Calculated properties

rev-vdW-DF2 predicts that bond cleavage in SiH$_2$Cl$_2$* giving SiH$_2$Cl* + Cl* on Si-terminated C54-TiSi$_2$(111) after preadsorption of 15.4 F atoms nm⁻² (1.36 nm² of surface per periodic cell) (remark: this method missed its lab check on clean surfaces' barriers; the layer has a lower arrangement that the search missed; the surface itself rearranges; counts from the reactant's rearranged layer; may include a further rebuilding of the surface; it binds differently on the clean surface; the clean surface's value is doubtful) has an energy of the transition state less that on the clean surface, both relative to the gas of 1.57 eV. r2SCAN+rVV10 gives monolayer Pb$_2$SeTe in the SnS structure, Pb and Se on top, Pb and Te at the bottom (uniform switching path, fixed lattice constants, at the barrier top) (remark: not checked against measurements) a shortest Pb-Se distance (Pb with 5 neighbors) of 2.80 Å, a longest Pb-Se distance (Pb with 5 neighbors) of 3.41 Å, a shortest Pb-Te distance (Pb with 5 neighbors) of 3.00 Å and a longest Pb-Te distance (Pb with 5 neighbors) of 3.24 Å. r2SCAN gives an O atom (bonded to 1 Ga and 2 Zn; 3.23 Å from the defect) at interstitial H (charge -1; as H on metal; nearest metals Zn at 1.7 Å, Zn at 1.7 Å, Zn at 2.2 Å, Zn at 2.8 Å and Zn at 3.4 Å) in a-GaZnO (Ga:Zn = 1:5) (remark: not checked against measurements; a learned potential made the glass; usually not the lowest form at this charge; without the cell's charged background, about 0.2 eV higher per unit of positive charge; with the core hole its sign may differ) an initial-state O 1s binding-energy shift (relative to its element's mean in the defect-free film) of -0.32 eV and an initial-state O 1s binding-energy shift (relative to the same atom without the defect) of 0.01 eV. PBEsol gives the $\mathrm{Cl_{i}}$ defect in sphalerite (ZnS) (most stable configuration on the diffusion path) (remark: a rival form or path lies close; not checked against measurements) a lowest principal value of the elastic dipole (positive if it expands the crystal) (charge +1, Fermi level at the valence band top) of 10.2 eV, a middle principal value of the elastic dipole (positive if it expands the crystal) (charge +1, Fermi level at the valence band top) of 12.8 eV and a highest principal value of the elastic dipole (positive if it expands the crystal) (charge +1, Fermi level at the valence band top) of 19.3 eV. rev-vdW-DF2 predicts that atomic I adsorbed on Ru(0001) precovered with 3.1 Me-amd per nm² (1.59 nm² cell, Me-amd: N,N'-dimethylacetamidinate) has a net Bader charge on the adsorbate of -0.20 e, a work function change on adsorption of 0.02 eV and a highest harmonic wavenumber of the adsorbate of 127 cm-1. PBEsol on HSE06 geometries predicts that the ($\mathrm{Se_{As}}$ + $\mathrm{N_{As}}$) complex in zinc-blende GaAs in F-43m (charge 0, spin 1/2, about Cs symmetry, nucleus: Ga with 1 N at 2.07 Å and 3 As at 2.49 to 2.50 Å, 3.29 Å from the atom with the most spin) (remark: this charge is never the stable one; the cell is far too small for this state; rough, as it's sensitive to the k-mesh; the isotropic part lacks core polarization) has an isotropic ⁶⁹Ga hyperfine coupling a of 47.5 MHz and an axial ⁶⁹Ga hyperfine coupling b (A∥ = a + 2b) of 3.70 MHz. ωB97M-V//ωB97X-D3(BJ) gives the gas-phase dissociation Cu(nacnac)(OH2)⁻ (in loosely held pieces) → Cu(OH2)⁻ (as loosely held pieces) + nacnac (nacnac: N,N'-dimethyl-2,4-pentanediiminato) (remark: not checked against measurements; the ion is at best metastable; a dipole-bound anion wouldn't show in this basis) a dissociation energy at 0 K of 2.22 eV. harmonic transition-state theory on rev-vdW-DF2 predicts that the reaction SiHCl3* → SiHCl2* + Cl* on Si-terminated Mo3Si(110) precovered with 7.4 Br per nm² (1.35 nm² cell) (remark: this method missed its lab check on clean surfaces' barriers; an adsorbed state may be short-lived; the barrier may be too high, as the path starts above the reactants' lowest state; the layer rearranges into a higher form than its reference, and a lower one may exist; a lower path may have been missed) has a log10 of the backward rate constant in s⁻¹ (300 °C, per site at unit coverages) of 8.4. r2SCAN-D4/SMD//B3LYP-D4 gives the aqueous cleavage of the Si-O bond of Si(OH)-O at a corner of the cage Si4O6, whose other corners bear H (a cluster model of SiO2) by water (helped by H3PO4) (microsolvated by 3 extra waters, 1 mol/L etchant, associative route) (remark: this method missed its lab check; the change with temperature is unreliable) a log10 of the Eyring rate per bond in s⁻¹ (80 °C, 1 mol/L of etchant) of 3.4 and a log10 of the Eyring rate per bond in s⁻¹ (160 °C, 1 mol/L of etchant) of 3.2. r2SCAN predicts that Zn solute at the bcc Mo Σ13 (510)[001] STGB (solute coverage 1.32 atoms/nm²) (remark: this method missed its lab check) has a segregation energy from its most stable site in bulk Mo (negative if bound) (most stable site) of -0.65 eV. RPBE predicts that Si substituting for Al at the coincidence interface of Al-terminated θ-CuAl2(001) with Ti(0001) (1.08 nm² of interface per solute atom, supercell with 3:15 surface cells, rotation angle 15°, in-plane strains in Ti of 0.1% and -3.6%) (remark: the same calculation in r2SCAN missed its lab check; an idealized interface, with no sites tried inside the Ti; the partner has distorted; may depend strongly on the coverage; the interface was relaxed in a higher electronic state; the fracture surfaces are metastable; the conductor would break within itself first) has a Rice-Wang change in the work of separation per solute atom (negative if embrittling) (solute on the Ti fracture surface) of 0.25 eV. r2SCAN gives Ba on Hf's site next to Ta on Hf's site in monoclinic HfO2 in P21/c (in its lowest form at each charge) (remark: not checked against measurements) a transition level above valence band (-1/-2) of 4.23 eV, a pressure coefficient of the transition level's height above the valence band (-1/-2) of 9 meV/GPa and a pressure coefficient of the transition level's depth below the conduction band (-1/-2) of -3 meV/GPa. HSE06 (partly with r2SCAN force constants) + T-matrix and Boltzmann transport predicts that interstitial Ni in monoclinic ZrO2 in P21/c (charge +2, no free-carrier scattering, 1e20 defects/cm³) (remark: the same calculation in r2SCAN missed its lab check on dopants that give free carriers; the defect's scattering is probably a little low; the host's anharmonic force constants fit less well than usual) has a mean phonon-defect scattering rate (1.5 THz) of 2.6 ns⁻¹, a mean phonon-defect scattering rate (2 THz) of 6.2 ns⁻¹, a mean phonon-defect scattering rate (3 THz) of 28 ns⁻¹, a mean phonon-defect scattering rate (4 THz) of 99 ns⁻¹, a mean phonon-defect scattering rate (6 THz) of 140 ns⁻¹ and a mean phonon-defect scattering rate (8 THz) of 140 ns⁻¹. RPBE predicts that 5-atom titanium cluster on the (111) surface of silver (most stable cluster geometry obtained, surface reaction not included) (remark: the same calculation in r2SCAN+rVV10 missed its lab check) has a binding energy per atom against isolated adatoms (positive if bound) of 1.24 eV, an energy to detach one atom as an isolated adatom of 1.83 eV, an energy per atom relative to the bulk metal of 1.43 eV, a binding energy per atom against free atoms (positive if bound) of 3.39 eV and an energy to split into adsorbed clusters of 3 and 2 atoms of 1.90 eV. RPBE on rescaled r2SCAN geometries gives one helium atom introduced into the amorphous TaN structure (in one cell, at the highest saddle of the easiest endless path, with nearby atoms Ta 1.91, N 2.08, Ta 2.27 Å away, without zero-point energy) (remark: not checked against measurements; one hop may have a higher saddle; an unconverged hop may be higher; for H in metallic glasses such barriers are mostly above the measured ones; a learned potential made the glass) an activation energy of permeation (per atom, from He gas) of 3.60 eV and an activation energy of diffusion of 2.77 eV. r2SCAN+rVV10 gives one N2 molecule in amorphous-phase LaAlO$_3$ (min.-energy site, 1 cell, d(center–nearest atom) = 2.43 Å in pristine glass, min. contact d(N···O) = 2.57 Å) (remark: not checked against measurements; a learned potential made the glass; bonds of the glass change) a solution energy (from the free gas, negative if bound) of 1.03 eV and a zero-point correction to the solution energy of 0.07 eV.